r2SCAN meta-GGA run on AgAl0.375Ga0.625Se2 (space group I-42d), random alloy finished: mean nearest neighbour distances (Al–Se) = 2.40 Å, mean nearest neighbour distances (Ga–Se) = 2.42 Å